First-principles data

| compound | symmetry | system | theory | remark | result |
|---|---|---|---|---|---|
| tetragonal Mn2Fe2PdNi3 intermetallic | No. 99 | - | PBEsol | - | cell parameter a 2.633 Å; c-axis lattice parameter 13.72 Å; mass density 8.800 g/cm³; mean distance to the closest neighbouring atom 2.499 Å; shortest Fe–neighbor distance in the first coordination shell 2.466 Å; maximum first-shell bond length around iron 2.640 Å |
| tetragonal ordered Sc0.6In0.4N | No. 139 | - | PBE | - | heat of formation -1.0 eV per atom |
| rhombohedral ordered In0.5Ga0.5N | No. 166 | at 16 GPa | MACE-MPA-0 (machine-learned potential) | without LO-TO splitting | ω_max(Γ) 608 cm^-1 |
| rhombohedral cadmium nickel sulfide (CdNiS2) | No. 160 | - | PBE | - | min. optical phonon freq. at Γ (imag. as negative) 49.14 cm^-1 |